* Cs2NaGdH2F4 (P-3m1): r²SCAN (remark: the magnetic order is undecided) total magnetic moment per atom 0.7 μB per atom
* HgCrO4 (Cmcm): r²SCAN+U total magnetic moment per atom 0.0 μB per atom